We ran B2GP-PLYP-D3(BJ)//ωB97X-D3(BJ) on the gas-phase dissociative ionization e⁻ + CoCp(CO)(NCMe) → CoCp(CO)⁺ + MeCN + 2 e⁻ (NCMe: acetonitrile) (remark: not checked against measurements; a ground state's spin is unsure) and found that its thermochemical threshold Eth(0 K) is 9.01 eV.
When the gas-phase dissociative ionization e⁻ + HfF(NMe2)3 → HfF(NMe2)2 + NMe2⁺ (rearranged) + 2 e⁻ is calculated with r2SCAN-D4//ωB97X-D3(BJ) (remark: not checked against measurements), the thermochemical threshold Eth(0 K) is 9.82 eV.
We ran ωB97M-V//ωB97X-D3(BJ) on the gas-phase dissociative ionization e⁻ + NbCl5(NCMe) → NbCl4(NCMe) + Cl⁺ + 2 e⁻ (NCMe: acetonitrile) (remark: not checked against measurements) and found that its thermochemical threshold Eth(0 K) is 15.67 eV.
We ran r2SCAN-D4//ωB97X-D3(BJ) on the gas-phase dissociative ionization e⁻ + GeMe3(NiPr2) → GeMe2(NiPr2)⁺ + CH3 + 2 e⁻ (remark: not checked against measurements) and found that its thermochemical threshold Eth(0 K) is 8.49 eV.
When the gas-phase dissociative electron attachment e⁻ + YCl3(NMe3) → YCl2(NMe3) + Cl⁻ is calculated with PBE0-D3(BJ)//ωB97X-D3(BJ) (remark: not checked against measurements), the thermochemical threshold Eth(0 K) is 2.15 eV.
We ran ωB97M-V//ωB97X-D3(BJ) on the gas-phase dissociative ionization e⁻ + Cu(acac)(py) → Cu(acac)⁺ + pyridine + 2 e⁻ (acac: acetylacetonato, py: pyridine) (remark: not checked against measurements; the double hybrid and the other functionals disagree) and found that its thermochemical threshold Eth(0 K) is 9.04 eV.
We ran ωB97M-V//ωB97X-D3(BJ) on the gas-phase dissociative electron attachment e⁻ + Te(NH2)(OtBu) → Te(OtBu)⁻ + NH2 (remark: not checked against measurements) and found that its thermochemical threshold Eth(0 K) is 0.56 eV.
We ran PBE0-D3(BJ)//ωB97X-D3(BJ) on the gas-phase dissociative ionization e⁻ + TeH(SMe) → TeH + SMe⁺ (rearranged) + 2 e⁻ (remark: not checked against measurements) and found that its thermochemical threshold Eth(0 K) is 10.09 eV.